Crystal & Symmetry & System & Functional & Result \\
\hline
Si$_{4}$Ge$_{3}$C & P$\bar{4}$3m, #215 & - & GGA-PBE & calculated density 3.851 g/cc; nearest-neighbor distance averaged over all atoms 2.164 angstrom; lattice parameter a 5.284 angstrom; mean Ge–neighbor distance (4 nearest neighbors) 2.387 angstrom; mean C–neighbor distance (4 nearest neighbors) 2.030 angstrom \\
BiSbS3 & - & sheet & r²SCAN & computed max. energy gap near E$_{F}$ 1.088 eV; computed energy of the lowest unoccupied state relative to the highest occupied state 1.088 eV \\
SiO2 & C2221 & (110) surface, 4.3 Å film & LDA & nearest-neighbor distance averaged over all atoms 1.624 angstrom; slab thickness between the outermost nuclei 2.215 angstrom; minimum distance between any two atoms 1.606 angstrom \\
Mg$_{3}$ZnCd$_{2}$O$_{6}$ & Pm, #6 & - & MACE-MPA-0 (machine-learned potential) & isotropic shear modulus μ (Hill approximation) 33.12 GPa; Young's modulus E in the Hill approximation 89.23 GPa; highest Gamma-point phonon wavenumber of the calculated cell 544.7 1/cm; enthalpy of mixing ΔH$_{mix}$ from the Pm end members MgZnO$_{2}$ and MgCdO$_{2}$ 2.607 meV per atom; Poisson's ratio (Hill) 0.347; polycrystalline longitudinal sound velocity 5.526 km/s \\